BaF4Pd (I4/mcm) / GW (G0W0 from r2SCAN) / computed band gap E_g 5.36 eV
Ag2In3La (Immm) / r2SCAN / lanthanum 5d density of states at the Fermi energy per eV per lanthanum atom 0.81 / lanthanum 4f density of states at the Fermi energy per eV per lanthanum atom 0.10 / silver 4d density of states at the Fermi energy per eV per silver atom 0.051 / indium 5s density of states at the Fermi energy per eV per indium atom 0.042 / indium 5p density of states at the Fermi energy per eV per indium atom 0.38
Ba2MoO4 (Immm) / r2SCAN+U / barium electric field gradient (V_zz) -2.33 ×10²¹ V/m² / quadrupole asymmetry parameter for barium 0.18 / magnitude of e²qQ/h at the Ba site 13.3 MHz / highest nuclear quadrupole resonance frequency of barium 6.68 MHz / molybdenum electric field gradient (V_zz) 4.25 ×10²¹ V/m² / quadrupole asymmetry parameter for molybdenum 0.91
CoNi2Ir (Pmm2) / r2SCAN / avg. Bader charge (Co) 0.34 e / avg. Bader charge (Ni) 0.08 e / avg. Bader charge (Ir) -0.50 e
orthorhombic FeMnP (Pnma) / r2SCAN / density of states at the Fermi energy 0.19 per eV per atom
Cr4HgSe8 (F-43m) / r2SCAN / magnetic moment 0.78 Bohr magnetons per atom
CoHfRbS3 (P21/m) / r2SCAN / centroid of the occupied S 3p PDOS (E_VBM = 0) -3.77 eV
O7Sb3 (Imma) / HSE06 / computed band gap in the presence of spin-orbit coupling 0.00 eV
Rb4H4Te2O10·10H2O (P-1) / HSE06 / computed band gap E_g 5.20 eV
AuGa2Ir2MnTi2 (Pmm2) / r2SCAN / Au 5d PDOS per atom integrated over occupied states 9.5 / band center ε_5d − E_F of occupied Au states -5.95 eV / Ga 4s PDOS per atom integrated over occupied states 1.2 / band center ε_4s − E_F of occupied Ga states -7.72 eV / Ga 4p PDOS per atom integrated over occupied states 2.6 / band center ε_4p − E_F of occupied Ga states -4.00 eV
LiO8PrS2 (P21/c) / r2SCAN / avg. Bader charge (Li) 0.91 e / avg. Bader charge (Pr) 2.41 e / avg. Bader charge (S) 4.11 e / avg. Bader charge (O) -1.44 e
As2Fe12Ge3 (R32) / r2SCAN / magnetic moment 1.91 Bohr magnetons per atom
CNaO5Pu (P63/mmc) / r2SCAN / valence-band hole effective mass within the ab plane 26 m_0
IrMn3Ti4 (Pmmm) / r2SCAN / density of states at the Fermi energy 0.58 per eV per atom
Br6Na2RbTl (R3) / r2SCAN+rVV10 / density of states effective mass for electrons 1.0 m_0 / effective density of states in the conduction band at 300 K 2.6e+19 cm⁻³ / CB1–CB2 separation 3.71 eV / hole effective mass m_h* 6.7 m_0 / valence band DOS mass 16 m_0 / effective density of states in the valence band at 300 K 1.6e+21 cm⁻³
Ni5Pt2Rh2 (C2/m) / r2SCAN / magnitude of the Ni spin magnetic moment with spin-orbit coupling 0.96 μB / magnitude of the Rh spin magnetic moment with spin-orbit coupling 0.88 μB / magnitude of the Pt spin magnetic moment with spin-orbit coupling 0.38 μB / net spin moment μ_S from a spin-orbit calculation 6.92 μB per formula unit